Compound; Space group; System; Theory; Remark; Surface energy referenced to the bulk and molecular H2 [J/m^2]
3C-SiC; F-43m; (110) surface, 4.6 Å film, hydrogen-capped; PET-OMat-S (machine-learned potential); -; -0.203
tin carbide (SnC); P63mc; (10-10)-oriented surface, 6.2 Å film with H-terminated surfaces; GGA-PBE; doubtful: it includes the strain energy of another functional's geometry; -0.188
SnGe3; P-3m1; (10-10) surface, 10.8 Å film, hydrogen-capped; r²SCAN; -; 0.285
zinc blende SiGe; F-43m; (110)-oriented surface, 11.9 Å film with H-terminated surfaces; SevenNet-0 (machine-learned potential); -; 0.138
zinc blende SnGe; -; (110)-oriented surface, 8.6 Å film with H-terminated surfaces; GGA-PBE; doubtful: it includes the strain energy of another functional's geometry; 0.334
GeSi5; P3m1; (11-20)-oriented surface, 7.8 Å film with H-terminated surfaces; WC; doubtful: it includes the strain energy of another functional's geometry; 0.180
cubic diamond (carbon); -; (110)-oriented surface, 8.8 Å film with H-terminated surfaces; PET-MAD-S 1.6 (machine-learned potential); -; -0.722
germanium (Ge); -; (111)-oriented surface, 9.8 Å film with H-terminated surfaces; WC; doubtful: it includes the strain energy of another functional's geometry; 0.334
SnGeSi; C2/m; (100)-oriented surface, 12.4 Å film with H-terminated surfaces; GGA-PBE; -; 0.353
Sn3GeSi2; Imm2; (010)-oriented surface, 4.3 Å film with H-terminated surfaces; PET-OMAD-S (machine-learned potential); -; 0.329
GeSi2; C2/m; (001)-oriented surface, 19.2 Å film with H-terminated surfaces; vdW-DF-cx; doubtful: it includes the strain energy of another functional's geometry; 0.296
Si3Ge2Sn; P3m1; (11-20)-oriented surface, 8.1 Å film with H-terminated surfaces; SevenNet-0 (machine-learned potential); -; 0.056
silicon (Si); Ia-3; (110)-oriented surface, 7.1 Å film with H-terminated surfaces; RPBE; doubtful: it includes the strain energy of another functional's geometry; 0.130
SnSi2Ge3; I-4m2; (100)-oriented surface, 4.0 Å film with H-terminated surfaces; PET-OMAD-S (machine-learned potential); -; 0.262
Ge3Si; P3m1; (11-20)-oriented surface, 4.0 Å film with H-terminated surfaces; optB88-vdW; doubtful: it includes the strain energy of another functional's geometry; 0.374
Ge2Si; Imma; (100) surface, 5.9 Å film, hydrogen-capped; PET-OMAD-S (machine-learned potential); -; 0.253